Calculated properties

GGA-PBEsol gives Zr-substituted perovskite PbTiO3 (6 Zr on Ti sites per 8 formula units) (single SQS, relaxed to zero stress) (remark: not checked against measurements) a formation energy relative to 0.25 perovskite PbTiO3 + 0.75 perovskite PbZrO3 of 35.6 meV per formula unit.